Computed values

Formula, Symmetry, Theory, Range-separation parameter μ [Å⁻¹]
Br₂Pb, P3̄m1, a fit to the RPA's screening (on r2SCAN's bands), 1.13